Crystal, Symmetry, System, Method, Remark, Substitution energy E_sub [eV]
tetragonal CuCr2Te4, "I41/amd, tetragonal", "iron-for-copper substitution, 1-in-4 replacement", SevenNet-0 (machine-learned potential), -, 0.79
hexagonal Zr5Sb3Se, "P63/mcm, hexagonal", "sulfur-for-selenium substitution, 1-in-4 replacement", PET-OMAD-S (machine-learned potential), -, -0.96
tetragonal Sc2Ni4GaGe3, "P-4m2, tetragonal", "cadmium-for-gallium substitution, 1-in-4 replacement", r²SCAN, -, 1.48
tetragonal PdZnIn4, "P4/mmm, tetragonal", "aluminum-for-indium substitution, 1-in-16 replacement", optB88-vdW, doubtful: it includes the strain energy of another functional's geometry, -0.05
triclinic RaI4, "P-1, triclinic", "bromine-for-iodine substitution (site 2 of 4), 1-in-24 replacement", r2SCAN-L, doubtful: it includes the strain energy of another functional's geometry, -0.43
orthorhombic CdZn3S3Se, "Pma2, orthorhombic", "aluminum-for-cadmium substitution, 1-in-4 replacement", r2SCAN+D3(BJ)+SOC, doubtful: it includes the strain energy of another functional's geometry, 0.67
TiZrTaSe6, -, "tin-for-titanium substitution in a sheet, 1-in-4 replacement", GGA-PBEsol, -, 2.89
trigonal MgLaPt2Al2, "P-3m1, trigonal", "manganese-for-magnesium substitution, 1-in-6 replacement", PET-OMat-S (machine-learned potential), -, 0.44
orthorhombic Ag3NbSe2Te2, "Cmm2, orthorhombic", "cadmium-for-silver substitution (site 2 of 2), 1-in-12 replacement", r2SCAN+rVV10, doubtful: it includes the strain energy of another functional's geometry, 0.32
monoclinic Ti4NbNi3Ge4, "Pm, monoclinic", "gold-for-nickel substitution (3-fold site), 1-in-6 replacement", SevenNet-l3i5 (machine-learned potential), -, 0.90
orthorhombic La3B2N4, "Immm, orthorhombic", "oxygen-for-nitrogen substitution, 1-in-16 replacement", HSE, -, -2.80
trigonal InGa2AsSb2, "P3m1, trigonal", "silicon-for-gallium substitution (site 2 of 4), 1-in-12 replacement", MS1, doubtful: it includes the strain energy of another functional's geometry, 1.25
cubic TiCu2Al, "Fm-3m, cubic", "silicon-for-aluminum substitution, 1-in-8 replacement", PET-OMAD-S (machine-learned potential), -, 0.38
Ti4MoCu3, P4/mmm, "Mn substituting for Mo, 1 in 4", r²SCAN, doubtful, 0.02
orthorhombic La5AuSn2, "Pbam, orthorhombic", "arsenic-for-tin substitution, 1-in-8 replacement", GGA-PBEsol, -, -0.88
hexagonal Zr3Nb2Ge3, "P63/mcm, hexagonal", "indium-for-germanium substitution, 1-in-12 replacement", r²SCAN, -, 1.52